Simulation summary

[r²SCAN] amorphous mixed oxide of indium, gallium and zinc in the atomic proportions 1:3:2, Zn atom (bonded to 4 O; 3.38 Å from the defect) at interstitial H (charge -1; as a hydroxyl; nearest metals Ga at 2.4 Å, Ga at 2.7 Å, Ga at 2.7 Å, In at 2.7 Å and In at 2.8 Å) (remark: not checked against measurements; a learned potential made the glass; metals trap two of the electrons, and in HSE06 such forms are almost never as stable as charge +1; without the cell's charged background, about 0.2 eV higher per unit of positive charge; with the core hole its sign may differ): initial-state Zn 1s binding-energy shift (relative to its element's mean in the defect-free film) = 0.21 eV, initial-state Zn 1s binding-energy shift (relative to the same atom without the defect) = -0.02 eV
[r²SCAN] amorphous mixed oxide of indium, gallium and zinc in the atomic proportions 2:1:2, Zn atom (neighbours O at 1.98, 2.00 and 2.00 Å; H at 1.65 Å; nearest metal In at 2.94 Å; 1.65 Å from the defect) at interstitial H (charge -1; as H on metal; nearest metals Zn at 1.7 Å, Ga at 2.0 Å, Zn at 2.0 Å, Ga at 3.1 Å and Zn at 3.2 Å) (remark: not checked against measurements; a learned potential made the glass; usually not the lowest form at this charge; without the cell's charged background, about 0.2 eV higher per unit of positive charge; with the core hole its sign may differ): initial-state Zn 1s binding-energy shift (relative to its element's mean in the defect-free film) = 0.45 eV, initial-state Zn 1s binding-energy shift (relative to the same atom without the defect) = 0.62 eV
[r²SCAN] amorphous mixed oxide of indium, gallium and zinc in the atomic proportions 2:3:1, Zn atom (bonded to 4 O; 3.92 Å from the defect) at an O vacancy with one H 3.9 Å away (charge -1; as H on metal; the missing O was bonded to 1 In, 2 Ga and 1 Zn; the metals nearest to the vacant site are Zn at 1.5 Å, Ga at 1.8 Å, Ga at 2.1 Å, Zn at 2.6 Å and In at 3.6 Å) (remark: not checked against measurements; a learned potential made the glass; metals trap two of the electrons, and in HSE06 such forms are almost never as stable as charge +1; without the cell's charged background, about 0.2 eV higher per unit of positive charge; with the core hole its sign may differ): initial-state Zn 1s binding-energy shift (relative to its element's mean in the defect-free film) = -0.06 eV, initial-state Zn 1s binding-energy shift (relative to the same atom without the defect) = -0.23 eV
[r²SCAN] amorphous In-Ga-Zn oxide (In:Ga:Zn = 4:2:3), Zn atom (bonded to 4 O; to 5 O without the defect; 2.31 Å from the defect) at an O vacancy (charge +2; the missing O was bonded to 2 In, 1 Ga and 1 Zn; nearest metals In at 2.1 Å, Zn at 2.3 Å, Ga at 2.5 Å, In at 2.7 Å and In at 3.4 Å) (remark: not checked against measurements; a learned potential made the glass; without the cell's charged background, about 0.2 eV higher per unit of positive charge; with the core hole its sign may differ): initial-state Zn 1s binding-energy shift (relative to its element's mean in the defect-free film) = 0.49 eV, initial-state Zn 1s binding-energy shift (relative to the same atom without the defect) = 0.48 eV